Calculated properties

| Crystal | Symmetry | System | Theory | Remark | Result |
|---|---|---|---|---|---|
| BaIr2GaSn | P4/nmm | neutral Sn-on-Ir antisite (4-fold site), 30-atom cell | DFT (r2SCAN) | - | mean radial displacement of the defect's first coordination shell (positive outward) 0.193 angstrom; maximum atomic displacement in the host lattice 0.231 angstrom |
| ZrCu2Tl2S4 | C2/m, No. 12 | (010) surface, 3.7 Å slab | DFT (LDA) | - | calculated band gap 0.92 eV |
| ScLaO3 | P2_1/m, No. 11 | - | DFT (r2SCAN) | - | electron effective mass m* 0.77 m_0 |
| SrZn2P2 | P-3m1 | (11-20) surface, 4.0 Å film | DFT (PBEsol) | - | electron affinity 2.64 eV |
| Ru4Ni3 | C2/m | - | MS-PBEl | doubtful: it includes the strain energy of another functional's geometry | formation enthalpy 0.11 eV/atom |
| cubic Hf3N4 | - | point defect Sb_Hf, 1-in-12 replacement | hybrid DFT (HSE06) | doubtful: it includes the strain energy of another functional's geometry | substitutional energy 7.93 eV |
| NiPt2Ti3Si3 | P3m1, No. 156 | (11-20) surface, 4.1 Å slab | r2SCAN+rVV10 | - | electron affinity 4.11 eV |
| CuIrRu | P4/nmm, No. 129 | (101) surface, 10.4 Å slab | SG4 | - | electron work function 4.64 eV |